* wolframite-type NbInO4, point defect Ga_Nb, 1-in-4 replacement: HSE06 ΔE_sub 8.1 eV
* ordered InP0.25As0.5Sb0.25 in I-42m, point defect Ti_In, 1-in-16 replacement: HSE06 (remark: doubtful: it includes the strain energy of another functional's geometry) ΔE_sub 0.0 eV
* Sc3IrGa3 in C2/m, Sn substituting for Ga (next to 1 Ga and 3 Ir), 1 in 18: r²SCAN ΔE_sub 0.4 eV
* Cu4Ca3 in R-3, point defect Au_Cu (site 1 of 3), 1-in-16 replacement: WC (remark: doubtful: it includes the strain energy of another functional's geometry) ΔE_sub -1.4 eV
* ordered W0.5Mo0.5Se0.5Te1.5 in Pmm2, point defect Br_Te (site 1 of 3), 1-in-12 replacement: HSE06 (remark: doubtful: it includes the strain energy of another functional's geometry) ΔE_sub 1.0 eV
* Rh6LaGe3As in P-6m2, point defect Bi_Ge, 1-in-9 replacement: r²SCAN+SOC (remark: doubtful: it includes the strain energy of another functional's geometry) ΔE_sub 1.9 eV
* CdGeN2 in I-42d, Ga substituting for Cd, 1 in 10: HSE06 (remark: doubtful: it includes the strain energy of another functional's geometry) ΔE_sub 0.2 eV
* Au2Pt7Sr3 in C2/m, point defect In_Au, 1-in-6 replacement: r²SCAN+SOC (remark: doubtful: it includes the strain energy of another functional's geometry) ΔE_sub -0.4 eV
* GaPt3Ba2 in Pmm2, point defect Ge_Ga, 1-in-4 replacement: PBEsol ΔE_sub -0.1 eV
* Pd9AgSn2 in P4/mmm, Cu substituting for Pd (site 2 of 4), 1 in 18: PBEsol ΔE_sub 0.2 eV
* Cd6S5Se in R3, point defect In_Cd (site 1 of 4), 1-in-12 replacement: HSE06 (remark: doubtful: it includes the strain energy of another functional's geometry) ΔE_sub 1.2 eV
* Zn3Ni2Ge in Fd-3m, point defect Pt_Ni, 1-in-8 replacement: HSE06 ΔE_sub -0.5 eV
* Zr3Se2Te4 in P-3m1, point defect As_Se, 1-in-8 replacement: rVV10 ΔE_sub 1.5 eV
* PtS in P42/m, point defect B_Pt (site 1 of 3), 1-in-16 replacement: LDA (remark: doubtful: it includes the strain energy of another functional's geometry) ΔE_sub 2.6 eV
* La2CuGa4Al3 in C222, Sn substituting for Ga (site 2 of 3), 1 in 12: SG4 (remark: doubtful: it includes the strain energy of another functional's geometry) ΔE_sub 0.7 eV
* In2Cu2NiPdZr2 in P-4m2, point defect Li_Cu (site 2 of 2), 1-in-8 replacement: MACE-MPA-0 (machine-learned potential) ΔE_sub -0.3 eV
* Y4TaN5 in I4, As substituting for N (6-fold site), 1 in 20: r²SCAN ΔE_sub 3.3 eV
* MnNa2TeO6 in R3, point defect Se_O (3-fold site), 1-in-24 replacement: r²SCAN ΔE_sub 3.5 eV
* brownmillerite In2Ba2O5, point defect Ti_In (4-fold site), 1-in-8 replacement: r²SCAN ΔE_sub -4.4 eV
* ramsdellite TiO2 in Pnma, Ir substituting for Ti, 1 in 8: PBEsol ΔE_sub 7.7 eV
* MoP2 in Cmc21, Sb substituting for P (4-fold site), 1 in 24: PET-OMat-S (machine-learned potential) ΔE_sub 1.5 eV
* Ti2WSiC4 in P3m1, point defect Ta_W, 1-in-4 replacement: r²SCAN ΔE_sub -1.5 eV
* Cr2GaN in P63/mmc, Al substituting for Cr, 1 in 16: BEEF-vdW (remark: doubtful: it includes the strain energy of another functional's geometry) ΔE_sub -0.9 eV
* BaCu2O2 in I41/amd, As substituting for O, 1 in 12: MACE-MPA-0 (machine-learned potential) ΔE_sub 3.8 eV